Simulation summary

| crystal | case | method | remark | result |
|---|---|---|---|---|
| amorphous Al2O3 with 7.2 F atoms/nm² | surface Al atom (bonded to F and 4 O, and to O of the adsorbate; 1.8 Å below the adsorbate-free surface's top heavy atom) beside intact adsorbed CoCp(CO)2, surface coverage 0.90 nm⁻² | r2SCAN ΔSCF on r2SCAN+rVV10 geometries | its lab check passed, but had no case like this; one small patch, and a learned potential made the glass; the surface is metastable, as it has a lower form; its calibration, in a metal, may not carry over; a bond of the surface opens | Al 2p3/2 XPS peak position on a binding-energy scale zeroed at the adsorbate-free surface's vacuum level and calibrated with one measured line 81.78 eV |
| bare NiAl(110) surface | surface Al atom (bonded to 6 Ni and 4 Al, and to C of the adsorbate; 0.1 Å below the adsorbate-free surface's top heavy atom; one of 2 alike) beside intact adsorbed C2H2, surface coverage 1.08 nm⁻² | RPBE ΔSCF on r2SCAN+rVV10 geometries | its lab check passed, but had no case like this; its calibration, in a metal, may not carry over | Al 2p3/2 core-electron binding energy (CEBE) from EF on a scale anchored to one measured line 72.40 eV |
| bare Al(111) slab | surface Al atom (bonded to 8 Al, and to O of the adsorbate; 0.3 Å above the adsorbate-free surface's top heavy atom) beside intact adsorbed acetylacetone (enol), surface coverage 0.91 nm⁻² | RPBE ΔSCF on r2SCAN+rVV10 geometries | its lab check passed, but had no case like this | Al 2p3/2 core-electron binding energy (CEBE) from EF on a scale anchored to one measured line 72.98 eV; Al 2p3/2 CLS relative to the substrate component 0.33 eV |
| α-cristobalite SiO2(101) surface with 4.9 single silanol groups per nm² | Al atom (bonded to O and 2 C, and to O of the surface) of intact adsorbed AlMe2(OiPr), surface coverage 0.61 nm⁻² | r2SCAN ΔSCF on r2SCAN+rVV10 geometries | its lab check passed, but had no case like this; its calibration, in a metal, may not carry over | Al 2p3/2 XPS peak position on a binding-energy scale zeroed at the adsorbate-free surface's vacuum level and calibrated with one measured line 78.89 eV |
| bare AlN(10-10) surface | surface Al atom (bonded to 3 N, and to O of the adsorbate; level with the adsorbate-free surface's top heavy atom) beside intact adsorbed HCOOH, surface coverage 1.08 nm⁻² | PBEsol ΔSCF on r2SCAN+rVV10 geometries | its lab check passed, but had no case like this; its calibration, in a metal, may not carry over; at best metastable, as a reacted form is lower | Al 2p3/2 XPS peak position on a binding-energy scale zeroed at the adsorbate-free surface's vacuum level and calibrated with one measured line 77.99 eV |
| bare RuAl(110) surface | surface Al atom (bonded to 6 Ru and 3 Al, and to Ru of the adsorbate; 0.1 Å above the adsorbate-free surface's top heavy atom) beside intact adsorbed Ru(EtCp)2, surface coverage 1.00 nm⁻² | PBEsol ΔSCF on r2SCAN+rVV10 geometries | its lab check passed, but had no case like this; partly dissociated, with a bond stretched by over 18%; its calibration, in a metal, may not carry over; at best metastable, as a reacted form is lower | Al 2p3/2 core-electron binding energy (CEBE) from EF on a scale anchored to one measured line 71.97 eV |
| bare Ru(0001) slab | Al atom (bonded to 3 C, and to 3 Ru of the surface) of intact adsorbed AlEt3, surface coverage 0.99 nm⁻² | RPBE ΔSCF on r2SCAN+rVV10 geometries | its lab check passed, but had no case like this; partly dissociated, with a bond stretched by over 18%; its calibration, in a metal, may not carry over | Al 2p3/2 core-electron binding energy (CEBE) from EF on a scale anchored to one measured line 72.73 eV |